Simulation summary

We ran r2SCAN+rVV10 on a freestanding HfO$_{2}$ membrane with (101) faces and 5 cation layers, derived from the tetragonal P42/nmc polymorph (indexed on a 3.6 × 3.6 × 5.2 Å cell, with 4 HF taken up on each face per 45 Å² cell) (remark: not checked against measurements; it may have no barrier to the lower form; sensitive to the arrangement of H; only metastable; the k-mesh can miss a band edge) and found that its IE (higher-E$_{vac}$ face) is 6.70 eV, its ionization energy (IE) on the side with the lower vacuum energy is 6.64 eV, its electron affinity (EA) at the higher-vacuum-level face is 1.52 eV, its electron affinity (EA) on the lower-vacuum-level side is 1.46 eV and its computed electronic band gap (counting any surface states) is 5.18 eV.
We ran r2SCAN+rVV10 on a free-standing (110) film of 6 cation layers cut from tetragonal (P42/nmc) ZrO2 (indexed on a 3.6 × 3.6 × 5.2 Å cell, with 1 H2O taken up on each face per 26 Å² cell) (remark: the same calculation in HSE06 missed its lab check; it may have no barrier to the lower form; sensitive to the arrangement of H; only metastable; the k-mesh can miss a band edge) and found that its depth of the bulk valence band maximum below the higher of the two surface vacuum levels is 7.20 eV and its ionisation energy from the bulk band edge (face with the lower vacuum level) is 7.11 eV.
We ran one-shot HSE06 on r2SCAN+rVV10 orbitals and geometries on a freestanding Hf$_{0.5}$Zr$_{0.5}$O$_{2}$ membrane with (011) faces and 5 cation layers, derived from the polar oIII polymorph (Pca2_1) (polar axis c, Hf and Zr in alternate planes, bare) (remark: this method missed its lab check; it may have no barrier to the lower form; only metastable; the k-mesh can miss a band edge) and found that its IE from the bulk valence band edge (P⁺ face) is 6.36 eV and its ionisation energy from the bulk band edge (polarisation's negative face) is 7.79 eV.